Calculations on a (100) slab of tetragonal AsS3Sc4 (I4/mmm) (t_film = 13.1 Å) with DFT-HSE06 yield an electron work function of 2.89 eV.

With DFT-PBEsol, we obtain for a (110) surface slab of GeMnRhTi (t ≈ 13 Å, outermost Ge atoms replaced with Pb) an electron work function of 4.11 eV.

Calculations on a (11-20) slab of trigonal BaP2Pd2Sr (P-3m1) (t_film = 8.3 Å) with HISS (remark: doubtful) yield a theoretical minimum direct energy gap of 0.425 eV.

With rev-vdW-DF2, we obtain for a (110) slab of tetragonal Al2AsBi (I-42d) (t_film = 10.6 Å) a theoretical VBM–CBM gap of 0.52 eV.

Calculations on the neutral point defect Pd_Mg in tetragonal BiMg2Pd (P4/mmm) (32-atom supercell, referenced to the pure elements) with MS1 (remark: doubtful: it includes the strain energy of another functional's geometry) yield a ΔE_f of 0.40 eV.

With optPBE-vdW, we obtain for a neutral H interstitial in Ti10CuSb5 (C2) (32-atom cell) a D(E) averaged from about 0.4 eV below to about 0.4 eV above E_F of 0.938 states/eV per atom.

With rev-vdW-DF2, we obtain for a two-dimensional crystal of tetragonal S2V3 (I4/mmm) (1 layer thick) an electron work function of 4.53 eV.

Calculations on a (010) slab of monoclinic AuNaSe2 (P21/c) (t_film = 4.2 Å) with DFT-r2SCAN yield a mean nearest-neighbor separation of 2.532 angstrom, a separation of the film's two opposite outermost atomic planes of 4.150 angstrom and a shortest interatomic contact of 2.421 angstrom.